{"compound": "(10-13) Lu2C surface", "space_group": "P-3m1, no. 164", "method": "DFT (r2SCAN)", "WF [eV]": 3.51}
{"compound": "(113) Cd2PtLa surface", "space_group": "Cmcm, no. 63", "method": "r2SCAN+rVV10", "specific surface energy [J/m2]": 1.25}
{"compound": "Mo12Fe7CoO48", "space_group": "P1, no. 1", "method": "r2SCAN+U", "remark": "the magnetic order is undecided", "magnetic moment per atom [μ_B/atom]": 0.07}
{"compound": "GaPtNi2", "space_group": "P4/mmm, no. 123", "method": "DFT (PBEsol)", "density [g/cm³]": 12.88, "N(E_F) [per eV per atom]": 0.86}
{"compound": "thallous sulfide", "space_group": "P63/mmc, no. 194", "method": "DFT (r2SCAN)", "bulk modulus B_0 [GPa]": 15}
{"compound": "Ba2ScInSnO3", "space_group": "P4/nmm", "system": "(101) surface", "method": "DFT (r2SCAN)", "specific surface energy [J/m2]": 0.56}
{"compound": "Mn4CrSi2", "space_group": "P4/nmm, no. 129", "method": "DFT (r2SCAN)", "maximum magnetic moment on an individual atom [μ_B]": 3.23, "μ_0M [T]": 0.00, "magnitude of the spin polarisation of the Fermi-level density of states [%]": 0.00, "energy gain of the FM state over the most stable alternative spin configuration [meV per magnetic atom]": -181}
{"compound": "calcium hafnium oxide", "space_group": "R3c, no. 161", "method": "DFT (r2SCAN)", "formation energy [eV/atom]": -3.64, "experimental value": "CaHfO3 (Pnma): formation enthalpy -433 kcal/mol (298 K)"}